r2SCAN+rVV10 run on polar Pca2_1 HfO2(001) slab between the (110) faces of two molybdenum electrodes shorted together, 8 cation planes thick, bcc Mo strained to fit the film, abrupt single-domain model, polarization counted from cubic fluorite, polarized from bottom to top, with one O moved from the film's outermost layer into the electrode at the top interface, one per 79 Å², neutral cell, planes counted from the interface that the polarization points away from (remark: not checked against measurements) finished: layer-resolved defect-induced band shift vs. EF (cation layer 1) = -0.04 eV, layer-resolved defect-induced band shift vs. EF (cation layer 2) = -0.09 eV, layer-resolved defect-induced band shift vs. EF (cation layer 3) = -0.14 eV, layer-resolved defect-induced band shift vs. EF (cation layer 4) = -0.18 eV, layer-resolved defect-induced band shift vs. EF (cation layer 5) = -0.24 eV, layer-resolved defect-induced band shift vs. EF (cation layer 6) = -0.29 eV
r2SCAN+rVV10 run on a shorted capacitor of wurtzite Al0.67Sc0.33N (0001) between Ti-ended TiN(111) electrodes, 8 cation planes thick, ordered alloy with zigzag chains of the rarer cation, rock-salt TiN strained to fit the film, abrupt single-domain model, polarized from bottom to top, with one added N atom in the layer of cation plane 4 from the bottom, one per 55 Å², neutral cell, planes counted from the interface that the polarization points away from (remark: not checked against measurements; the electrode is strained by up to 5.6%) finished: layer-resolved defect-induced band shift vs. EF (cation layer 1) = 0.06 eV, layer-resolved defect-induced band shift vs. EF (cation layer 2) = 0.39 eV, layer-resolved defect-induced band shift vs. EF (cation layer 3) = 0.63 eV, layer-resolved defect-induced band shift vs. EF (cation layer 4) = 0.78 eV, layer-resolved defect-induced band shift vs. EF (cation layer 5) = 0.69 eV, layer-resolved defect-induced band shift vs. EF (cation layer 6) = 0.49 eV
r2SCAN+rVV10 run on WSi2(001)/Pca2_1-HfO2(001)/WSi2(001) junction in short circuit with Si termination of both electrodes, 8 cation planes thick, tetragonal WSi2 strained to fit the film, abrupt single-domain model, polarization counted from cubic fluorite, polarized from bottom to top, with one O moved from the film's outermost layer into the electrode at the bottom interface, one per 52 Å², neutral cell, planes counted from the interface that the polarization points away from (remark: not checked against measurements) finished: layer-resolved defect-induced band shift vs. EF (cation layer 1) = -0.17 eV, layer-resolved defect-induced band shift vs. EF (cation layer 2) = -0.18 eV, layer-resolved defect-induced band shift vs. EF (cation layer 3) = -0.16 eV, layer-resolved defect-induced band shift vs. EF (cation layer 4) = -0.13 eV, layer-resolved defect-induced band shift vs. EF (cation layer 5) = -0.10 eV, layer-resolved defect-induced band shift vs. EF (cation layer 6) = -0.06 eV
r2SCAN+rVV10 run on polar Pca2_1 Hf0.5Zr0.5O2(001) slab between the (111) faces of two gold electrodes shorted together, 8 cation planes thick, ordered alloy, fcc Au strained to fit the film, abrupt single-domain model, polarization counted from cubic fluorite, polarized from bottom to top, with one O moved from the film's outermost layer into the electrode at the top interface, one per 79 Å², neutral cell, planes counted from the interface that the polarization points away from (remark: not checked against measurements; an electrode reconstructed; the defect may be spread over several sites) finished: layer-resolved defect-induced band shift vs. EF (cation layer 1) = -0.12 eV, layer-resolved defect-induced band shift vs. EF (cation layer 2) = -0.19 eV, layer-resolved defect-induced band shift vs. EF (cation layer 3) = -0.21 eV, layer-resolved defect-induced band shift vs. EF (cation layer 4) = -0.25 eV, layer-resolved defect-induced band shift vs. EF (cation layer 5) = -0.30 eV, layer-resolved defect-induced band shift vs. EF (cation layer 6) = -0.34 eV